Calculated properties

compound  space group  case  method  remark  result
Co3NiCu2(11-20) surface  No. 187  4.9 Å slab  r²SCAN  -  density of states within about 0.2 eV of the Fermi energy 0.728 states/eV per atom; spin polarisation near the Fermi level -58.57 %; largest single-site spin moment (m_max) 2.101 μ_B
Hf3TiRu2  Amm2  -  r²SCAN  -  V/N 18 Å³/atom
Pd3Te2  -  slab cut parallel to the (010) plane, approx. thickness 11 Å, S instead of the outermost Te  GGA-PBEsol  -  work function Φ 5.0 eV
ordered Hf0.75Zr0.25MoSi  No. 6  -  SCAN+rVV10  -  density of states within about 0.4 eV of the Fermi energy 0.413 states/eV per atom
ordered CuIn0.5Al0.5O2  No. 12  neutral vacancy on the indium sublattice, 32-atom supercell, elemental reference states  PET-OMat-S (machine-learned potential)  -  formation enthalpy 4.7 eV
KZnP  P63/mmc  (11-20) surface, 8.1 Å film  HISS  -  ionisation energy 4.4 eV
Ni2ZnAl2  P4/mbm  Li substituting for Zn, 12.5% Li  LDA  -  density of states within about 0.4 eV of the Fermi energy 0.275 states/eV per atom
Pd2AsSe  No. 14  -  AM05  doubtful: it includes the strain energy of another functional's geometry  formation enthalpy -0.3 eV atom⁻¹